Computed values

crystal  symmetry  case  theory  remark  result
Hf0.5Zr0.5O2 in the tetragonal P42/nmc structure with Pr replacing 6.25% of the cations, charge-balanced by vacancies on 1.56% of the O sites  -  zero external stress, random alloy modelled by one Hf15Zr15Pr2O63 SQS  LDA  the same calculation in r2SCAN+rVV10 missed its lab check; the tetragonal cell is distorted, and is tetragonal only on average  total energy relative to the ferroelectric orthorhombic phase (Pca21) 6.7 meV per formula unit
AlH(CH3)2 adsorbed on Al/Sc-terminated Al3Sc(111) precovered with 8.6 Br per nm²  -  1.16 nm² cell  rev-vdW-DF2  -  net Bader charge of the adsorbate 0.02 e; adsorption-induced work function change -0.02 eV; highest harmonic wavenumber of the adsorbate 3043 cm^-1
the reaction Rh(CH2CHCH2)2* → Rh(CH2CHCH2)(CH2CHCH)* + H* on Rh(100)  -  -  rev-vdW-DF2  this method puts whole depositions too far uphill  reaction energy relative to isolated adsorbed species, without coadsorbate interactions -0.20 eV
single Co adatom on Ta(110) with Cr in a quarter of its top layer  -  -  transition-state theory on RPBE with PBEsol's prefactor  not checked against measurements; functionals disagree on its spin; the added element's arrangement is assumed; the prefactor is assumed, and may be tenfold off  exchange frequency per pathway with a surface atom at 25 °C 0.075 s⁻¹; exchange frequency per pathway with a surface atom at 100 °C 40 s⁻¹; exchange frequency per pathway with a surface atom at 250 °C 50000 s⁻¹; exchange frequency per pathway with a surface atom at 400 °C 2.7e+06 s⁻¹
(111) surface of iridium with 25% of its fcc hollows occupied by oxygen in a 2×2 superstructure  -  C atom (bonded to H, 2 C and Ir; C-C 1.45 to 1.53 Å, C-Ir 2.17 Å) of intact adsorbed (1,3-cyclohexadiene)(methylcyclopentadienyl)iridium, surface coverage 0.98 nm⁻²  PBEsol ΔSCF on r2SCAN+rVV10 geometries  not checked against measurements; partly dissociated, with a bond stretched by over 18%; a bond of the surface opens  core-level C 1s binding-energy shift (relative to C bonded to H, 2 C and Ir in gaseous Ir(MeCp)(chd), 1.44, 1.44 and 2.18 Å from its heavy neighbours, after adding the adsorbate-free surface's work function) -0.69 eV
gallium nitride (GaN)  -  Ga-site Pt, 1 × 10^20 defects per cm^3, each with charge -1 and 2 unpaired electrons, no phonon scattering by free carriers  PBEsol (partly with r2SCAN force constants) + T-matrix and Boltzmann transport  the same calculation in r2SCAN missed its lab check on dopants that give free carriers; leaves out scattering by the defect's spin or reorientation  average mass-only phonon-defect scattering rate at 1 THz 0.18 ns⁻¹; average mass-only phonon-defect scattering rate at 1.5 THz 1.2 ns⁻¹; average mass-only phonon-defect scattering rate at 2 THz 5.7 ns⁻¹; average mass-only phonon-defect scattering rate at 3 THz 120 ns⁻¹; average mass-only phonon-defect scattering rate at 4 THz 60 ns⁻¹; average mass-only phonon-defect scattering rate at 6 THz 32 ns⁻¹
gas-phase dissociative ionization e⁻ + GaCl2(NEtMe) → GaCl(NEtMe)⁺ + Cl + 2 e⁻  -  -  CCSD(T)//ωB97X-D3(BJ)  not checked against measurements  0 K thermochemical threshold energy 11.32 eV
amorphous SiO2 of low density  -  reaction Si-O + NH3 → Si-NH2 + H-O of one molecule with one Si-O bond, at one 1.63 Å bond picked as typical, with the attacked Si bonded to 4 O, and the leaving O to 2 Si at an angle of 127° to the bond  rev-vdW-DF2 on r2SCAN+rVV10 geometries  barely checked against measurements; the glass is a bond-switching model; probably about 0.2 eV too low, to judge by coupled cluster on molecules  transition state energy E_TS (referenced to the free gas and pristine glass) 1.93 eV
ZrN  Fm-3m  He trapped at a vacancy of N, He next to 3 Zr and 3 N  r2SCAN  not checked against measurements  binding energy of interstitial helium to the vacancy excluding ZPE (positive for attraction) 0.81 eV; binding energy E_b between the vacancy and the He interstitial (zero-point vibrations included, positive if binding is favourable) 0.84 eV
bare AlN(10-10)  -  ordered monolayer of the carboxylic acid C7HF5O2 (R-COOH → RCOO* + H*, R = pentafluorophenyl, H* on a surface anion), 2.59 molecules per nm², 2 per cell  optB88-vdW on rev-vdW-DF2 geometries  this kind of calculation missed its lab check; such changes were mostly too negative  surface-dipole contribution to the work function change on coating (vacuum-level step, no band bending) -0.75 eV
Rh_6 cluster on the clean m-ZrO2(-111) surface  -  unreacted adsorbed state  r2SCAN+rVV10  this method missed its lab check  energy difference between heaped or upright and flat-lying structures (former minus latter) -1.14 eV
titanium (Ti)  P63/mmc  Ar bound to a monovacancy  PBEsol on rescaled r2SCAN geometries  not checked against measurements  log10 of the vacancy concentration per host atom required to trap 50% of the Ar at 100 °C -34.8; log10 of the vacancy concentration per host atom required to trap 50% of the Ar at 400 °C -20.1; log10 of the vacancy concentration per host atom required to trap 50% of the Ar at 800 °C -13.3
decomposition of CoH(PF3)4* to Co(PF3)4* + H* on the Co/Si termination of CoSi(100) in the presence of preadsorbed cobalt (20.5 atoms/nm²)  -  lateral cell area: 1.56 nm²  harmonic transition-state theory on r2SCAN+rVV10//rev-vdW-DF2  the same calculation in rev-vdW-DF2 missed its lab check on clean surfaces' barriers; the energy of spin polarization is rev-vdW-DF2's; the slab's lower magnetic state isn't used; may be too fast, as any rise to the separated fragments isn't counted  log10 of the fraction of gas-phase collisions with the surface that lead to reaction at 300 °C 0.0
amorphous indium gallium zinc oxide with an atomic ratio of In:Ga:Zn = 1:3:6  -  O atom (neighbours Ga at 1.85 Å (which has 3 O), Zn at 2.02 Å (6 O), Zn at 2.17 Å (4 O), In at 2.25 Å (5 O); 2.42 Å from the defect) at an O vacancy with one H 2.8 Å away (charge 0; as H on metal; the missing O was bonded to 2 In, 1 Ga and 1 Zn; the metals nearest to the vacant site are In at 1.2 Å, Zn at 1.9 Å, Ga at 2.5 Å, In at 3.2 Å and Zn at 3.4 Å)  HSE06 on r2SCAN geometries  not checked against measurements; a learned potential made the glass; it may ionize in a larger cell; this form is never the stable one in HSE06  A_iso(¹⁷O) -51.5 MHz; ¹⁷O hyperfine principal value (smallest in magnitude) -43.8 MHz; ¹⁷O hyperfine principal value (intermediate in magnitude) -43.9 MHz; ¹⁷O hyperfine principal value (largest in magnitude) -66.9 MHz
gaseous Ni(OH)(dmap)  -  name: (1-dimethylamino-2-propoxo)(hydroxo)nickel  ωB97M-V//ωB97X-D3(BJ)  -  ground-state multiplicity 3
Se-doped GaSb (F-43m, 6.25% of Sb sites substituted, 1.1×10²¹ cm⁻³)  -  periodic dopant array, charge state q = 0, cell fixed to the undoped r2SCAN+rVV10 lattice, no SOC  HSE06 on r2SCAN geometries  this method missed its lab check; the mass is rough, as the band is strongly mixed; the sampled k-points may miss some valleys  electron effective mass from the plasma frequency 0.217 m₀; unscreened plasma frequency 2.64 eV
O vacancy near the interface of a-Al2O3 on In2O3(001) in the bixbyite (Ia-3) structure  -  d = 4.0 Å from interface 1 into a-Al2O3, local coordination 3 × Al  HSE06  one site in one model; shallow levels aren't counted; includes a wider rearrangement of the stack; a lower structure may be missing  energetically favoured charge state throughout the energy gap of In2O3 in the bixbyite structure 2 e
Zn_6 cluster on monolayer MoS2  -  unreacted adsorbed state  PBEsol  the same calculation in r2SCAN+rVV10 missed its lab check; a larger cell may hold a lower, longer shape  energy difference between heaped or upright and flat-lying structures (former minus latter) 0.31 eV
amorphous In-Zn oxide (In:Zn = 2:1)  -  O atom (bonded to 3 In and 1 Zn; 3.50 Å from the defect) at an O vacancy holding one H (charge +1; as H on metal; the missing O was bonded to 4 In; nearest metals In at 2.1 Å, In at 2.2 Å, In at 2.4 Å, In at 2.8 Å and Zn at 3.7 Å)  r2SCAN  such values missed their lab check; a learned potential made the glass; the structure isn't a minimum in HSE06; the sign means little, as η is near 1  ¹⁷O quadrupolar coupling constant C_Q 1.78 MHz; EFG tensor asymmetry 0.94
magnesium oxide (MgO)  -  F–F complex (F_O–F_O), charge +1, spin 1/2, about D2h symmetry, nucleus: O with 6 Mg at 2.02 to 2.14 Å, 2.02 Å from the atom with the most spin, mean of 4 alike  r2SCAN on HSE06 geometries  this charge is never the stable one; in a test radical the isotropic part was over 25% off the all-electron value  isotropic ¹⁷O HFCC -21.6 MHz; axial component of the ¹⁷O hyperfine tensor, (A∥ − A_iso)/2 -0.54 MHz
amorphous oxide of In and Zn in the atomic ratio 1:5  -  O atom (neighbours Zn at 1.99 Å (which has 4 O), Zn at 2.00 Å (4 O), Zn at 2.06 Å (4 O), In at 2.08 Å (5 O)), defect-free quenched configuration #3, spectral broadening 1 eV, measured ZnO peak used as the energy calibration standard  r2SCAN with half a core hole  not checked against measurements; a learned potential made the glass  absolute height of the 1st of 3 peaks in the oxygen K-edge absorption spectrum 0.92 Mb; X-ray absorption cross-section σ at the 2nd of 3 O K-edge peaks 1.38 Mb; photoabsorption cross-section σ at the 3rd of 3 O K-edge peaks 0.43 Mb
α-Al2O3  R-3c  interstitial Ag, net spin 0 μB at charge +1 and 1 μB at charge 0  r2SCAN  the same atoms are lower as another defect; one charge is never the lowest (negative U); such energies were too low in their lab check  vertical photoionisation energy for electron release from charge state 0 2.57 eV; vertical emission energy for recombination of a valence band hole with the defect in charge state 0 4.58 eV
W substituting for Al at the Σ5 (210)[001] symmetric tilt grain boundary in NiAl with the CsCl structure  -  1 solute atom per 0.73 nm²  PBEsol  not checked against measurements  change in ideal work of separation per segregant atom, Rice-Wang thermodynamic model, segregant at its most favourable site on either fracture surface (negative if embrittling) 0.44 eV
hydroxylated bixbyite Y2O3(111), with 3.1 bridging OH per nm²  -  gain peak (mostly the antisymmetric deformation of CH3 bonded to Si; the higher in wavenumber of 2 such) in the infrared difference spectrum (after less before, reacting groups only, field normal to the surface, 20 cm-1 line width) of the step O-H* + SiMe3(NMe2) → O-SiMe3* + HNMe2, 1.9 nm² cell  r2SCAN+rVV10  such values missed their lab check in r2SCAN+rVV10; the product may have lower forms  vibrational frequency in the harmonic approximation 1484 cm^-1